First-principles data

Crystal & Symmetry & System & Method & Remark & ΔEf [eV] \\
\hline
monoclinic FeIr₂ & C2/c & point defect V_Ir⁰ (next to 4 Fe and 8 Ir), Fe-rich environment, 48 atoms per supercell & r2SCAN+rVV10 & doubtful: it includes the strain energy of another functional's geometry & 1.92 \\
CaTlTeI & R3m & neutral I interstitial, 28-atom cell, from the pure elements & SevenNet-l3i5 (machine-learned potential) & doubtful: it includes the strain energy of another functional's geometry & 0.67 \\